| formula | case | theory | remark | Gibbs energy of activation at 25 °C taken as the largest increase from the reactants or any preceding minimum [kJ mol⁻¹] | log10 of the per-bond transition state theory rate in s⁻¹ at 25 °C in 1 M etchant |
|---|---|---|---|---|---|
| the aqueous oxidation of the Cd-Se bond of Cd(OH)(H2O)2-SeH (a cluster model of CdSe) by H2O2 | 3 further explicit waters, etchant at 1 mol/L, multistep oxidation | r2SCAN-D4/SMD//B3LYP-D4 | this method missed its lab check; the metal has fewer neighbors than in many solids, so may react far more easily than its film; the metal may hold too few waters; ωB97M-V's barriers on metals are below measured ones | 59.9 | 2.3 |